DFT results

[transition-state theory on RPBE with r2SCAN+rVV10's prefactor] a single Al adatom at a B step (with a triangular microfacet), with Ni in every second site of its edge, of Al(111) (remark: the same calculation in r2SCAN+rVV10 missed its lab check on barriers; the adatom is metastable, as it's lower once it enters or rearranges the surface; probably depends on the cell's size; the clean slab's structure differs between functionals; the added element's arrangement is assumed; only a scale, as the barrier is under 3 kT): hopping rate per path for step descent at 400 °C = 2.4e+11 s⁻¹
[transition-state theory on RPBE with r2SCAN+rVV10's prefactor] single silver adatom at a close-packed step of Pt(100) (remark: the same calculation in r2SCAN+rVV10 missed its lab check on barriers): hopping rate per path for step descent at 25 °C = 69000 s⁻¹, hopping rate per path for step descent at 100 °C = 2.3e+06 s⁻¹, hopping rate per path for step descent at 250 °C = 1.2e+08 s⁻¹, hopping rate per path for step descent at 400 °C = 1.1e+09 s⁻¹